{"formula": "4H-SiC", "case": "Si vacancy next to O at an interstitial site (V_Si–Oᵢ), global-minimum configuration found for each charge state", "xc": "HSE06 hybrid DFT", "remark": "not checked against measurements", "change in formation energy at a hydrostatic volume change of -1.5% (charge -1, Fermi level at the valence band top) [meV]": 23, "change in formation energy at a hydrostatic volume change of +1.5% (charge -1, Fermi level at the valence band top) [meV]": -31, "change in formation energy at -2% biaxial strain in the (001) plane (charge -1, Fermi level at the valence band top) [meV]": -286, "change in formation energy at +2% biaxial strain in the (001) plane (charge -1, Fermi level at the valence band top) [meV]": 26, "change in formation energy at -1% strain under uniaxial stress along [100] in the most favourable orientation (charge -1, Fermi level at the valence band top) [meV]": -231, "change in formation energy at +1% strain under uniaxial stress along [100] in the most favourable orientation (charge -1, Fermi level at the valence band top) [meV]": -74}
{"formula": "baddeleyite (ZrO₂)", "case": "N substitutional on O (NO), global-minimum configuration found for each charge state", "xc": "HSE06 hybrid DFT", "remark": "the supercell may bias an open shell's anisotropy; not checked against measurements", "change in formation energy at a hydrostatic volume change of -1.5% (charge +4, Fermi level at the valence band top) [meV]": 169, "change in formation energy at a hydrostatic volume change of +1.5% (charge +4, Fermi level at the valence band top) [meV]": -196, "change in formation energy at -2% biaxial strain in the (001) plane (charge +4, Fermi level at the valence band top) [meV]": -294, "change in formation energy at +2% biaxial strain in the (001) plane (charge +4, Fermi level at the valence band top) [meV]": -94, "change in formation energy at -1% strain under uniaxial stress along [100] (charge +4, Fermi level at the valence band top) [meV]": -4, "change in formation energy at +1% strain under uniaxial stress along [100] (charge +4, Fermi level at the valence band top) [meV]": 0}
{"formula": "sapphire (Al₂O₃)", "case": "C substitutional on Al next to a C substitutional on Al (CAl–CAl), global-minimum configuration found for each charge state", "xc": "HSE06 hybrid DFT", "remark": "the supercell may bias an open shell's anisotropy; not checked against measurements", "change in formation energy at a hydrostatic volume change of -1.5% (charge +3, Fermi level at the valence band top) [meV]": 123, "change in formation energy at a hydrostatic volume change of +1.5% (charge +3, Fermi level at the valence band top) [meV]": -142, "change in formation energy at -2% biaxial strain in the (001) plane (charge +3, Fermi level at the valence band top) [meV]": -67, "change in formation energy at +2% biaxial strain in the (001) plane (charge +3, Fermi level at the valence band top) [meV]": 525, "change in formation energy at -1% strain under uniaxial stress along [100] in the most favourable orientation (charge +3, Fermi level at the valence band top) [meV]": -27, "change in formation energy at +1% strain under uniaxial stress along [100] in the most favourable orientation (charge +3, Fermi level at the valence band top) [meV]": 61}
{"formula": "MgO", "case": "Li substitutional on Mg (LiMg), global-minimum configuration found for each charge state", "xc": "HSE06 hybrid DFT", "remark": "the supercell may bias an open shell's anisotropy; not checked against measurements", "change in formation energy at a hydrostatic volume change of -1.5% (charge 0) [meV]": 3, "change in formation energy at a hydrostatic volume change of +1.5% (charge 0) [meV]": -8, "change in formation energy at -2% biaxial strain in the (001) plane in the most favourable orientation (charge 0) [meV]": -19, "change in formation energy at +2% biaxial strain in the (001) plane in the most favourable orientation (charge 0) [meV]": -38, "change in formation energy at -1% strain under uniaxial stress along [110] in the most favourable orientation (charge 0) [meV]": -3, "change in formation energy at +1% strain under uniaxial stress along [110] in the most favourable orientation (charge 0) [meV]": -13}
{"formula": "AlN", "case": "Zn substitutional on Al (ZnAl), global-minimum configuration found for each charge state", "xc": "HSE06 hybrid DFT", "remark": "not checked against measurements", "change in formation energy at a hydrostatic volume change of -1.5% (charge +1, Fermi level at the valence band top) [meV]": 92, "change in formation energy at a hydrostatic volume change of +1.5% (charge +1, Fermi level at the valence band top) [meV]": -93, "change in formation energy at -2% biaxial strain in the (001) plane (charge +1, Fermi level at the valence band top) [meV]": 40, "change in formation energy at -1% strain under uniaxial stress along [100] in the most favourable orientation (charge +1, Fermi level at the valence band top) [meV]": -25, "change in formation energy at +1% strain under uniaxial stress along [100] in the most favourable orientation (charge +1, Fermi level at the valence band top) [meV]": -45}
{"formula": "GaP", "case": "W substitutional on Ga (WGa), global-minimum configuration found for each charge state", "xc": "HSE06 hybrid DFT", "remark": "not checked against measurements", "change in formation energy at a hydrostatic volume change of -1.5% (charge -1, Fermi level at the valence band top) [meV]": 10, "change in formation energy at a hydrostatic volume change of +1.5% (charge -1, Fermi level at the valence band top) [meV]": -10, "change in formation energy at -2% biaxial strain in the (001) plane in the most favourable orientation (charge -1, Fermi level at the valence band top) [meV]": -73, "change in formation energy at +2% biaxial strain in the (001) plane in the most favourable orientation (charge -1, Fermi level at the valence band top) [meV]": -158, "change in formation energy at -1% strain under uniaxial stress along [110] in the most favourable orientation (charge -1, Fermi level at the valence band top) [meV]": -58, "change in formation energy at +1% strain under uniaxial stress along [110] in the most favourable orientation (charge -1, Fermi level at the valence band top) [meV]": -39}
{"formula": "GaAs", "case": "As antisite on the Ga site next to a Ga vacancy (AsGa–VGa), global-minimum configuration found for each charge state", "xc": "HSE06 hybrid DFT", "change in formation energy at a hydrostatic volume change of -1.5% (charge -1, Fermi level at the valence band top) [meV]": -110, "change in formation energy at a hydrostatic volume change of +1.5% (charge -1, Fermi level at the valence band top) [meV]": 91, "change in formation energy at -2% biaxial strain in the (001) plane in the most favourable orientation (charge -1, Fermi level at the valence band top) [meV]": -278, "change in formation energy at +2% biaxial strain in the (001) plane in the most favourable orientation (charge -1, Fermi level at the valence band top) [meV]": -44, "change in formation energy at -1% strain under uniaxial stress along [110] in the most favourable orientation (charge -1, Fermi level at the valence band top) [meV]": -109, "change in formation energy at +1% strain under uniaxial stress along [110] in the most favourable orientation (charge -1, Fermi level at the valence band top) [meV]": -8}
{"formula": "B2 NiAl", "sg": "Pm-3m", "case": "Co substitutional on Al (CoAl)", "xc": "DFT (PBEsol)", "remark": "not checked against measurements", "change in formation energy at a hydrostatic volume change of -1.5% [meV]": -49, "change in formation energy at a hydrostatic volume change of +1.5% [meV]": 47, "change in formation energy at -2% biaxial strain in the (001) plane [meV]": -98, "change in formation energy at +2% biaxial strain in the (001) plane [meV]": -1, "change in formation energy at -1% strain under uniaxial stress along [100] [meV]": -11, "change in formation energy at +1% strain under uniaxial stress along [100] [meV]": 2}
{"formula": "α-quartz SiO2", "sg": "P3221", "case": "interstitial Ir, in its lowest form at each charge", "xc": "HSE06 hybrid DFT", "remark": "the supercell may bias an open shell's anisotropy; not checked against measurements", "change in formation energy at a hydrostatic volume change of -1.5% (charge +2, Fermi level at the valence band top) [meV]": 28, "change in formation energy at a hydrostatic volume change of +1.5% (charge +2, Fermi level at the valence band top) [meV]": -14, "change in formation energy at -2% biaxial strain in the (001) plane (charge +2, Fermi level at the valence band top) [meV]": 112, "change in formation energy at +2% biaxial strain in the (001) plane (charge +2, Fermi level at the valence band top) [meV]": -38, "change in formation energy at -1% strain under uniaxial stress along [100] in the most favourable orientation (charge +2, Fermi level at the valence band top) [meV]": 9, "change in formation energy at +1% strain under uniaxial stress along [100] in the most favourable orientation (charge +2, Fermi level at the valence band top) [meV]": -24}
{"formula": "diamond (C)", "case": "vanadium on a lattice site, global-minimum configuration found for each charge state", "xc": "HSE06 hybrid DFT", "change in formation energy at a hydrostatic volume change of -1.5% (charge -1, Fermi level at the valence band top) [meV]": 502, "change in formation energy at a hydrostatic volume change of +1.5% (charge -1, Fermi level at the valence band top) [meV]": -493, "change in formation energy at -2% biaxial strain in the (001) plane in the most favourable orientation (charge -1, Fermi level at the valence band top) [meV]": 1013, "change in formation energy at +2% biaxial strain in the (001) plane in the most favourable orientation (charge -1, Fermi level at the valence band top) [meV]": -1426, "change in formation energy at -1% strain under uniaxial stress along [110] in the most favourable orientation (charge -1, Fermi level at the valence band top) [meV]": 231, "change in formation energy at +1% strain under uniaxial stress along [110] in the most favourable orientation (charge -1, Fermi level at the valence band top) [meV]": -357}
{"formula": "β-Ga2O3", "sg": "C2/m", "case": "interstitial O, in its lowest form at each charge", "xc": "HSE06 hybrid DFT", "remark": "not checked against measurements", "change in formation energy at a hydrostatic volume change of -1.5% (charge -2, Fermi level at the valence band top) [meV]": 167, "change in formation energy at a hydrostatic volume change of +1.5% (charge -2, Fermi level at the valence band top) [meV]": -165, "change in formation energy at -1% strain under uniaxial stress along [100] (charge -2, Fermi level at the valence band top) [meV]": -99, "change in formation energy at +1% strain under uniaxial stress along [100] (charge -2, Fermi level at the valence band top) [meV]": 98}
{"formula": "beta-Si₃N₄", "case": "Se substitutional on N (SeN), global-minimum configuration found for each charge state", "xc": "HSE06 hybrid DFT", "remark": "not checked against measurements", "change in formation energy at a hydrostatic volume change of -1.5% (charge -3, Fermi level at the valence band top) [meV]": 78, "change in formation energy at a hydrostatic volume change of +1.5% (charge -3, Fermi level at the valence band top) [meV]": -96, "change in formation energy at -2% biaxial strain in the (001) plane (charge -3, Fermi level at the valence band top) [meV]": -343, "change in formation energy at +2% biaxial strain in the (001) plane (charge -3, Fermi level at the valence band top) [meV]": 254, "change in formation energy at -1% strain under uniaxial stress along [100] in the most favourable orientation (charge -3, Fermi level at the valence band top) [meV]": -92, "change in formation energy at +1% strain under uniaxial stress along [100] in the most favourable orientation (charge -3, Fermi level at the valence band top) [meV]": -8}
{"formula": "HfZrO₄", "sg": "Pc", "case": "F substitutional on O next to H at an interstitial site (F_O–Hᵢ), ordered alloy, lowest-energy configuration for each charge state", "xc": "HSE06 hybrid DFT", "remark": "not checked against measurements", "change in formation energy at a hydrostatic volume change of -1.5% (charge -2, Fermi level at the valence band top) [meV]": 136, "change in formation energy at a hydrostatic volume change of +1.5% (charge -2, Fermi level at the valence band top) [meV]": -129, "change in formation energy at -2% biaxial strain in the (001) plane (charge -2, Fermi level at the valence band top) [meV]": 16, "change in formation energy at +2% biaxial strain in the (001) plane (charge -2, Fermi level at the valence band top) [meV]": -82, "change in formation energy at -1% strain under uniaxial stress along [100] (charge -2, Fermi level at the valence band top) [meV]": -56, "change in formation energy at +1% strain under uniaxial stress along [100] (charge -2, Fermi level at the valence band top) [meV]": 42}
{"formula": "zircon-type HfSiO₄", "case": "Cu substitutional on Hf (CuHf), global-minimum configuration found for each charge state", "xc": "HSE06 hybrid DFT", "remark": "not checked against measurements", "change in formation energy at a hydrostatic volume change of -1.5% (charge -3, Fermi level at the valence band top) [meV]": 214, "change in formation energy at a hydrostatic volume change of +1.5% (charge -3, Fermi level at the valence band top) [meV]": -241, "change in formation energy at -2% biaxial strain in the (001) plane (charge -3, Fermi level at the valence band top) [meV]": 190, "change in formation energy at +2% biaxial strain in the (001) plane (charge -3, Fermi level at the valence band top) [meV]": -376, "change in formation energy at -1% strain under uniaxial stress along [100] in the most favourable orientation (charge -3, Fermi level at the valence band top) [meV]": 50, "change in formation energy at +1% strain under uniaxial stress along [100] in the most favourable orientation (charge -3, Fermi level at the valence band top) [meV]": -82}
{"formula": "o-HfO₂", "sg": "Pca2₁", "case": "C substitutional on O (CO), global-minimum configuration found for each charge state", "xc": "HSE06 hybrid DFT", "remark": "the supercell may bias an open shell's anisotropy; not checked against measurements", "change in formation energy at a hydrostatic volume change of -1.5% (charge +1, Fermi level at the valence band top) [meV]": 82, "change in formation energy at a hydrostatic volume change of +1.5% (charge +1, Fermi level at the valence band top) [meV]": -94, "change in formation energy at -2% biaxial strain in the (001) plane (charge +1, Fermi level at the valence band top) [meV]": 601, "change in formation energy at +2% biaxial strain in the (001) plane (charge +1, Fermi level at the valence band top) [meV]": -568, "change in formation energy at -1% strain under uniaxial stress along [100] (charge +1, Fermi level at the valence band top) [meV]": 136, "change in formation energy at +1% strain under uniaxial stress along [100] (charge +1, Fermi level at the valence band top) [meV]": -138}
{"formula": "L12 Al₃Sc", "case": "P substitutional on Sc (PSc)", "xc": "DFT (PBEsol)", "remark": "not checked against measurements", "change in formation energy at a hydrostatic volume change of -1.5% [meV]": 32, "change in formation energy at a hydrostatic volume change of +1.5% [meV]": -34, "change in formation energy at -2% biaxial strain in the (001) plane in the most favourable orientation [meV]": 2, "change in formation energy at +2% biaxial strain in the (001) plane in the most favourable orientation [meV]": -165, "change in formation energy at -1% strain under uniaxial stress along [100] in the most favourable orientation [meV]": -22, "change in formation energy at +1% strain under uniaxial stress along [100] in the most favourable orientation [meV]": -33}
{"formula": "Ge", "case": "P on a lattice site next to P on a lattice site (PGe–PGe), global-minimum configuration found for each charge state", "xc": "HSE06 hybrid DFT", "change in formation energy at a hydrostatic volume change of -1.5% (charge 0) [meV]": -13, "change in formation energy at a hydrostatic volume change of +1.5% (charge 0) [meV]": 10, "change in formation energy at -2% biaxial strain in the (001) plane in the most favourable orientation (charge 0) [meV]": -70, "change in formation energy at +2% biaxial strain in the (001) plane in the most favourable orientation (charge 0) [meV]": -20, "change in formation energy at -1% strain under uniaxial stress along [110] in the most favourable orientation (charge 0) [meV]": -73, "change in formation energy at +1% strain under uniaxial stress along [110] in the most favourable orientation (charge 0) [meV]": -71}
{"formula": "bixbyite In₂O₃", "case": "Hg substitutional on In (HgIn), global-minimum configuration found for each charge state", "xc": "HSE06 hybrid DFT", "remark": "not checked against measurements", "change in formation energy at a hydrostatic volume change of -1.5% (charge +1, Fermi level at the valence band top) [meV]": 59, "change in formation energy at a hydrostatic volume change of +1.5% (charge +1, Fermi level at the valence band top) [meV]": -62, "change in formation energy at -2% biaxial strain in the (001) plane in the most favourable orientation (charge +1, Fermi level at the valence band top) [meV]": 86, "change in formation energy at +2% biaxial strain in the (001) plane in the most favourable orientation (charge +1, Fermi level at the valence band top) [meV]": -113, "change in formation energy at -1% strain under uniaxial stress along [110] in the most favourable orientation (charge +1, Fermi level at the valence band top) [meV]": -54, "change in formation energy at +1% strain under uniaxial stress along [110] in the most favourable orientation (charge +1, Fermi level at the valence band top) [meV]": -79}
{"formula": "MnP-type NiSi", "case": "Ga substitutional on Si (GaSi)", "xc": "DFT (PBEsol)", "remark": "not checked against measurements", "change in formation energy at a hydrostatic volume change of -1.5% [meV]": 40, "change in formation energy at a hydrostatic volume change of +1.5% [meV]": -39, "change in formation energy at -2% biaxial strain in the (001) plane [meV]": 12, "change in formation energy at +2% biaxial strain in the (001) plane [meV]": -46, "change in formation energy at -1% strain under uniaxial stress along [100] [meV]": 13, "change in formation energy at +1% strain under uniaxial stress along [100] [meV]": -15}
{"formula": "diamond cubic Si", "sg": "Fd-3m", "case": "interstitial O next to interstitial O, in its lowest form at each charge", "xc": "HSE06 hybrid DFT", "change in formation energy at a hydrostatic volume change of -1.5% (charge 0) [meV]": 184, "change in formation energy at a hydrostatic volume change of +1.5% (charge 0) [meV]": -183, "change in formation energy at -2% biaxial strain in the (001) plane in the most favourable orientation (charge 0) [meV]": 300, "change in formation energy at +2% biaxial strain in the (001) plane in the most favourable orientation (charge 0) [meV]": -312, "change in formation energy at -1% strain under uniaxial stress along [110] in the most favourable orientation (charge 0) [meV]": -8, "change in formation energy at +1% strain under uniaxial stress along [110] in the most favourable orientation (charge 0) [meV]": -151}
{"formula": "InGaZnO4", "sg": "P2/m", "case": "Al on Zn's site next to N on O's site, with its cations ordered, in its lowest form at each charge", "xc": "HSE06 hybrid DFT", "remark": "the supercell may bias an open shell's anisotropy; not checked against measurements", "change in formation energy at a hydrostatic volume change of -1.5% (charge +1, Fermi level at the valence band top) [meV]": -11, "change in formation energy at a hydrostatic volume change of +1.5% (charge +1, Fermi level at the valence band top) [meV]": 7, "change in formation energy at -2% biaxial strain in the (001) plane (charge +1, Fermi level at the valence band top) [meV]": -230, "change in formation energy at +2% biaxial strain in the (001) plane (charge +1, Fermi level at the valence band top) [meV]": 196, "change in formation energy at -1% strain under uniaxial stress along [100] (charge +1, Fermi level at the valence band top) [meV]": -32, "change in formation energy at +1% strain under uniaxial stress along [100] (charge +1, Fermi level at the valence band top) [meV]": 31}
{"formula": "hexagonal La₂O₃", "case": "N substitutional on O next to a N substitutional on O (NO–NO), global-minimum configuration found for each charge state", "xc": "HSE06 hybrid DFT", "remark": "the pair may not be bound; not checked against measurements", "change in formation energy at a hydrostatic volume change of -1.5% (charge -2, Fermi level at the valence band top) [meV]": 83, "change in formation energy at a hydrostatic volume change of +1.5% (charge -2, Fermi level at the valence band top) [meV]": -92, "change in formation energy at -2% biaxial strain in the (001) plane (charge -2, Fermi level at the valence band top) [meV]": 200, "change in formation energy at +2% biaxial strain in the (001) plane (charge -2, Fermi level at the valence band top) [meV]": -450, "change in formation energy at -1% strain under uniaxial stress along [100] in the most favourable orientation (charge -2, Fermi level at the valence band top) [meV]": -47, "change in formation energy at +1% strain under uniaxial stress along [100] in the most favourable orientation (charge -2, Fermi level at the valence band top) [meV]": -63}
{"formula": "ZnO", "case": "N substitutional on O next to H at an interstitial site (N_O–Hᵢ), global-minimum configuration found for each charge state", "xc": "HSE06 hybrid DFT", "remark": "not checked against measurements", "change in formation energy at a hydrostatic volume change of -1.5% (charge 0) [meV]": 40, "change in formation energy at a hydrostatic volume change of +1.5% (charge 0) [meV]": -40, "change in formation energy at -2% biaxial strain in the (001) plane (charge 0) [meV]": 0, "change in formation energy at +2% biaxial strain in the (001) plane (charge 0) [meV]": -12, "change in formation energy at -1% strain under uniaxial stress along [100] in the most favourable orientation (charge 0) [meV]": -14, "change in formation energy at +1% strain under uniaxial stress along [100] in the most favourable orientation (charge 0) [meV]": -28}
{"formula": "tetragonal GeO₂", "case": "N substitutional on O (NO), global-minimum configuration found for each charge state", "xc": "HSE06 hybrid DFT", "remark": "the supercell may bias an open shell's anisotropy; not checked against measurements", "change in formation energy at a hydrostatic volume change of -1.5% (charge 0) [meV]": 50, "change in formation energy at a hydrostatic volume change of +1.5% (charge 0) [meV]": -48, "change in formation energy at -2% biaxial strain in the (001) plane (charge 0) [meV]": 83, "change in formation energy at +2% biaxial strain in the (001) plane (charge 0) [meV]": -54, "change in formation energy at -1% strain under uniaxial stress along [100] (charge 0) [meV]": 9, "change in formation energy at +1% strain under uniaxial stress along [100] (charge 0) [meV]": -10}